crystal  space group  case  theory  remark  result  measured
Zn2SnGeAs4  I-4, No. 82  (100) face, thickness t = 8.6 Å  HSE06  -  calculated E_g^dir 0.940 eV  -
IrPtCuAl  F-43m  Pd substituting for Pt, 1 in 8  r2SCAN  -  DOS near E_F (about ±0.4 eV) 0.379 states/eV per atom  -
Y3Zn2Si4  C2/m, No. 12  neutral yttrium on the zinc site, vs. pure elements, 27 atoms/cell  PBEsol  -  E_form 3.13 eV  -
CaLa2ZrO6  P21/c, No. 14  (010) face, thickness t = 6.0 Å  SG4  -  electron affinity 1.69 eV  -
Al5Ga3P2Sb6  Pm, No. 6  -  PET-OMat-S (machine-learned potential)  -  cell volume per atom 27.8 A^3/atom  -
LaBiO3  R-3, No. 148  (0001) face, thickness t = 9.9 Å  r2SCAN  -  electron affinity 0.56 eV  -
Y3AgAl3Ge2  P-62m  (10-10) surface, 12.1 Å film  HSE06  doubtful  DOS near E_F (about ±0.2 eV) 0.397 states/eV per atom  -
Ta2W9Mo  I4/mmm, No. 139  neutral tantalum monovacancy, cell size N_atoms = 24  PBEsol  -  DOS near E_F (about ±0.4 eV) 0.559 states/eV per atom  -
Ag3Zn4Al4  P-1, No. 2  neutral hydrogen interstitial defect, vs. pure elements, 33 atoms/cell  PBEsol  -  E_form 0.50 eV  -
NiAu2Sn4  C2/m, No. 12  -  PET-OMat-S (machine-learned potential)  without LO-TO splitting  ω_max(Γ) 193 cm⁻¹  -
CaAg4P2  P42/mnm, No. 136  -  r2SCAN  -  cell parameter a 7.922 Å; lattice parameter c 4.164 Å  -
Cd4ZnSeTe4  Cm, No. 8  (010) face, thickness t = 8.9 Å  HSE06  -  calculated E_g^dir 2.249 eV  -
CaAuZn3  C2/c, No. 15  -  PBEsol  -  DOS near E_F (about ±0.4 eV) 0.437 states/eV per atom  -
BaCaS2  P63/mmc, No. 194  (11-20) face, thickness t = 4.2 Å  HISS  -  ionisation energy 4.91 eV  -
TiSn3SSe7  Pm, No. 6  tellurium at the selenium position (site 3 of 7), 1 of 14 replaced  rVV10  -  substitution energy E_sub 0.51 eV  -
MoIr2Co  Cmcm, No. 63  -  r²SCAN-L  -  DOS near E_F (about ±0.4 eV) 0.869 states/eV per atom  -
In3Ga2P5  I-4m2  (100) surface, 8.0 Å film  PBEsol  -  ionisation energy 5.18 eV  -
In6GaAs5Sb2  Cm, No. 8  -  PBEsol  -  calculated energy gap between occupied and unoccupied states 0.000 eV  -
BaGaAlTe4  -  (100) thin film, with a thickness of about 8 Å, orientation given in the ordered crystal's own axes  HSEsol  -  electron affinity 3.61 eV  -
In6ReSe7  R3, No. 146  dopants on nearby sites  HSE06  -  calculated widest band gap in the vicinity of the Fermi level 1.344 eV; calculated energy gap between occupied and unoccupied states 1.344 eV; net spin magnetisation per cell 4 Bohr magnetons; maximum atom-resolved spin moment 1.488 Bohr magnetons  -
CsAuZnTe2  Cmme, No. 67  -  WC  -  G_Hill 5.66 GPa; E_VRH 15.66 GPa; Poisson's ratio (Voigt–Reuss–Hill average) 0.383  -
Zr2N2Se  P63/mmc, No. 194  (10-11) face, thickness t = 6.1 Å  r²SCAN+rVV10  -  ionisation energy 6.00 eV  -
Ta4SiSe8  F-43m, No. 216  (001) face, thickness t = 5.2 Å  rVV10  -  WF 4.60 eV  -
Ba3Ga2Si4  C2/m  (110) surface, 7.9 Å film  HSE06  -  calculated E_gap 0.00 eV  -
TlHgInBrCl5  P1, No. 1  -  PBEsol  -  cell volume per atom 30.5 A^3/atom  -
Nb6RhAu  Pm-3, No. 200  neutral rhodium on the gold site, cell size N_atoms = 32  r²SCAN+D3(BJ)  -  DOS near E_F (about ±0.4 eV) 0.953 states/eV per atom  -
Nb2W2Mo  Fmm2, No. 42  -  HISS  -  calculated E_gap 0.00 eV  -
BaSr3Cu2  C2/m  -  PBEsol  -  ΔE_f -0.03 eV atom⁻¹  -
Mo4NiCuAl10  Pmmm  neutral Mo-on-Al antisite (next to 8 Al and 4 Mo), 32-atom cell, from the pure elements  r2SCAN  -  E_form 1.35 eV  -
Sc2Bi2Sb2Te9  -  neutral antimony on the scandium site (site 1 of 2) in a sheet, vs. pure elements, 30 atoms/cell  r2SCAN  -  E_form 3.33 eV  -
alpha-tungstia  P4/nmm, No. 129  silicon at the tungsten position, 1 of 8 replaced  HSE06  -  calculated widest band gap in the vicinity of the Fermi level 1.383 eV; calculated energy gap between occupied and unoccupied states 0.544 eV; net spin magnetisation per cell 1.998 Bohr magnetons; maximum atom-resolved spin moment 1.190 Bohr magnetons  undoped WO3 (P21/c): band gap 2.6 eV
Pt2In3  P-3m1, No. 164  (10-10) face, thickness t = 7.9 Å  r2SCAN  -  DOS near E_F (about ±0.2 eV) 0.305 states/eV per atom  -